With r2SCAN + SOC, we obtain for C4H10N8NiS2 (space group C2/c, No. 15) an Eg (r2SCAN+SOC) of 2.32 eV.

Calculations on LiZnSb (space group F-43m) with r2SCAN + SOC yield an Eg (r2SCAN+SOC) of 1.02 eV.

With r2SCAN + SOC, we obtain for Ca2ScTaO6 (space group P21/m, No. 11) an Eg (r2SCAN+SOC) of 3.81 eV.

Calculations on Tl3Sc2SbS6 (space group C2/m, No. 12) with r2SCAN + SOC yield an Eg (r2SCAN+SOC) of 0.77 eV.

Calculations on WP4O13 (space group P-1, No. 2) with r2SCAN + SOC yield an Eg (r2SCAN+SOC) of 2.30 eV.

With r2SCAN + SOC, we obtain for SrBiCuS3 (space group P21/m) an Eg (r2SCAN+SOC) of 0.54 eV.

Calculations on C16H18N2O3S (space group P-1) with r2SCAN + SOC yield an Eg (r2SCAN+SOC) of 2.65 eV.

Calculations on Sn2Te3 (space group Pnma, No. 62) with r2SCAN + SOC yield an Eg (r2SCAN+SOC) of 0.25 eV.

Calculations on SrAu2(SO4)4 (space group C2/m, No. 12) with r2SCAN + SOC yield an Eg (r2SCAN+SOC) of 2.35 eV.

With r2SCAN + SOC, we obtain for Tl2AgGaF6 (space group Fm-3m, No. 225) an Eg (r2SCAN+SOC) of 3.02 eV.

With r2SCAN + SOC, we obtain for PbBiF7 (space group P21, No. 4) an Eg (r2SCAN+SOC) of 2.28 eV.

Calculations on Li5AgS3 (space group C2/c, No. 15) with r2SCAN + SOC yield an Eg (r2SCAN+SOC) of 2.77 eV.